Calculated properties

- Sc-Al compound ScAl in Pm-3m, point defect Co<sub>Sc</sub>: RPBE on r2SCAN geometries Co magnetic moment 0.04 μB